First-principles data

The reaction O-H* + Mo(NMe2)4 → O-Mo(NMe2)3* + HNMe2 (Mo(NMe2)4 = tetrakis(dimethylamido)molybdenum) at a full inhibitor layer of acetic acid (bound by AcOH + OH* → C2H3O2* + H2O; 3.4 per nm²), less one molecule per cell, on amorphous SiO2 with 4.1 OH per nm² (1.45 nm² cell, gas at 10 Pa) was studied in transition-state theory on optB88-vdW//r2SCAN+rVV10 (remark: not checked against measurements; from a constrained structure, not a true saddle; one patch of a glass that a learned potential made; the slab has a lower form; with estimated vibrations), where its Arrhenius activation energy of the reaction from the adsorbed state (250 °C) equals 0.05 eV, its log10 of the rate constant of the reaction from the adsorbed state in s⁻¹ (250 °C) equals 12.6, its log10 of the reverse rate constant in s⁻¹ (250 °C) equals 4.8 and its log10 of the reaction probability per collision (250 °C) equals -1.0.

The reaction N-H* + IMe → N* and (IMe·H)* (IMe = 1,3-dimethylimidazol-2-ylidene) on a-Si3N4 with 4.3 NH2/nm² and 4.3 NH/nm² (cell footprint 1.16 nm², gas pressure set to 10 Pa) was studied in transition-state theory on HSE06-D3(BJ)//r2SCAN+rVV10 (remark: r2SCAN+rVV10 missed its lab check on sticking probabilities; its edge-sharing tetrahedra may be unusually reactive; one patch of a glass that a learned potential made; the slab has a lower form), where its Arrhenius activation energy of the reaction from the adsorbed state (250 °C) equals 0.39 eV, its log10 of the rate constant of the reaction from the adsorbed state in s⁻¹ (250 °C) equals 7.5, its log10 of the reverse rate constant in s⁻¹ (250 °C) equals 12.8 and its log10 of the forward rate per site in s⁻¹, ignoring the reverse reaction (250 °C) equals 4.0.